DFT results

Ni2BC (space group P-1) was studied in HSE06 hybrid DFT (remark: doubtful: it includes the strain energy of another functional's geometry), where its relative energy vs. Amm2 ordering equals 15.73 meV atom⁻¹. Al2BAs3 (space group Imm2) was studied in PET-MAD-S 1.6 (machine-learned potential), where its mean atomic volume equals 19.6 Å³ per atom. Within HSE06 hybrid DFT, AgCuAl2S4 (space group I-42m) (+1% biaxial strain in the (001) plane) is found to have a calculated E_g (direct) of 2.557 eV, a harmonic mean of the directional hole effective masses of 0.648 m₀, a strain energy of 1.031 meV atom⁻¹ and an average in-plane stress (tensile positive) of 0.910 GPa. Within HSE06+D3, Hf2ZrSn2Se10 (space group P-3m1) (+2% biaxial strain in the (0001) plane) is found to have a cell length a of 3.850 Å, a c-axis lattice parameter of 31.42 Å, a theoretical density of 6.074 g/cm³, a ⟨d_NN⟩ of 2.697 Å, a minimum first-shell distance around Hf of 2.685 Å and a maximum first-shell bond length around hafnium of 2.686 Å.